Calculated properties

MEAM (force field) predicts that FeCoNi [P3m1, trigonal] (+1.5% biaxial strain in the (0001) plane, other dimensions held) has a strain energy E$_s$ of 6.897 meV/atom and a mean in-plane normal stress in the tension-positive convention of 6.250 GPa. GFN1-xTB (tight binding) gives Bi$_3$SbSe$_3$Te$_3$ [R3m, rhombohedral] (+4.5% shear strain between [11-20] and [1-100]) a strain energy E$_s$ of 3.873 meV/atom and a τ of 0.985 GPa.